Calculated properties

Within PBEsol, Ti2PtAl3 (R-3m) is found to have a volume per atom of 15.4 A^3/atom.
Within CAM-B3LYP, InGa3P4 (R3m) is found to have a volume per atom of 21.7 A^3/atom.